Calculated properties

orthorhombic In2Ti (Cmmm, no. 65) / v2-sregTM / DOS within ~0.2 eV of EF 0.503 states/eV per atom
Co2Pt2Ni3 (C2/m), (100) surface, 12.0 Å film / HSE12s / DOS within ~0.2 eV of EF 0.261 states/eV per atom / spin polarization near EF -21.05 %
trigonal Ca2IrZn6 (P-3m1, no. 164) / r2SCAN (remark: doubtful) / DOS within ~0.2 eV of EF 0.314 states/eV per atom
rhombohedral AgAl4Co2 (R3m, no. 160), (11-20) slab, 7.0 Å thick / PBEsol / DOS within ~0.2 eV of EF 0.753 states/eV per atom / spin polarization near EF -34.11 % / largest local magnetic moment (spin contribution) 1.500 μB
orthorhombic CaCu2Ga4Y (Amm2, no. 38), (110) slab, 8.9 Å thick / LDA (remark: doubtful) / DOS within ~0.2 eV of EF 0.401 states/eV per atom
Nb2C (Pnma), (010) surface, 6.1 Å film / r2SCAN / DOS within ~0.2 eV of EF 0.739 states/eV per atom
tetragonal AgBaMg2Zn (I4mm, no. 107), (100) slab, 6.8 Å thick / r2SCAN+SOC (remark: doubtful) / DOS within ~0.2 eV of EF 0.741 states/eV per atom
tetragonal CuRhTi6 (I4/mmm, no. 139) / r2SCAN+SOC / DOS within ~0.2 eV of EF 0.918 states/eV per atom
TaCoTe5 (Cmcm), sheet, 2 layers / HSE06 / DOS within ~0.2 eV of EF 0.384 states/eV per atom
rhombohedral PScSeZr (R3m, no. 160), (11-20) slab, 3.7 Å thick / r2SCAN / DOS within ~0.2 eV of EF 0.815 states/eV per atom
orthorhombic SiZnZr2 (Amm2, no. 38), (010) slab, 9.5 Å thick / PBEsol / DOS within ~0.2 eV of EF 0.871 states/eV per atom
cubic CuMgNiSc (F-43m, no. 216), (110) slab, 6.6 Å thick / TASK / DOS within ~0.2 eV of EF 0.716 states/eV per atom
monoclinic C4Ta2Ti3 (C2/m, no. 12) / vdW-DF-C09 / DOS within ~0.2 eV of EF 0.324 states/eV per atom
BaMgAu2Ga (I-4m2) / r2SCAN+SOC / DOS within ~0.2 eV of EF 0.467 states/eV per atom
tetragonal Au8Rh (I4/mmm, no. 139) / PBEsol / DOS within ~0.2 eV of EF 0.507 states/eV per atom / polycrystalline shear modulus in the Voigt-Reuss-Hill approximation 21.87 GPa / polycrystalline Young's modulus (Hill) 63.10 GPa / c11 233.1 GPa / c12 148.3 GPa / c13 173.6 GPa
tetragonal Ba5O4 (I4/m, no. 87), (101) slab, 9.3 Å thick / PBEsol / DOS within ~0.2 eV of EF 0.387 states/eV per atom
hexagonal IrNpSn (P-62m, no. 189) / optPBE-vdW / DOS within ~0.2 eV of EF 1.813 states/eV per atom / spin polarization near EF 81.77 % / largest local magnetic moment (spin contribution) 3.421 μB
SrRh2Zn2 (I4/mmm) / r2SCAN / DOS within ~0.2 eV of EF 0.397 states/eV per atom
orthorhombic CaPt2Y (Amm2, no. 38) / r2SCAN / DOS within ~0.2 eV of EF 0.416 states/eV per atom / Fermi-surface average of vF 5.436 10⁵ m/s
MnP-type palladium monosilicide, (110) slab, 8.7 Å thick / HSE06 / DOS within ~0.2 eV of EF 0.220 states/eV per atom
tetragonal GaMg8 (I4/mmm, no. 139), (001) slab, 8.8 Å thick / WC (remark: doubtful) / DOS within ~0.2 eV of EF 0.473 states/eV per atom
cubic HgTl (Pm-3m, no. 221), (110) slab, 5.3 Å thick / vdW-DF / DOS within ~0.2 eV of EF 0.715 states/eV per atom
tetragonal CeSbTe (P4/nmm, no. 129), (101) slab, 7.8 Å thick / PBEsol+SOC / DOS within ~0.2 eV of EF 2.980 states/eV per atom / largest local magnetic moment (spin contribution) 0.743 μB / maximum on-site orbital magnetic moment (absolute value) 0.894 μB
VNi, (110) film, about 9 Å thick ({100} on the underlying cubic axes) / r2SCAN / DOS within ~0.2 eV of EF 1.226 states/eV per atom